formula  symmetry  theory  remark  energy of mixing from SrAg2Al3 and SrAu2Al3 in the P6/mmm structure [meV/atom]
Sr2Ag3AuAl6  P-6m2  r2SCAN+SOC  doubtful: it includes the strain energy of another functional's geometry  -1.811
SrAgAuAl3  P63/mmc  PBEsol+D3(BJ)  doubtful: it includes the strain energy of another functional's geometry  -1.48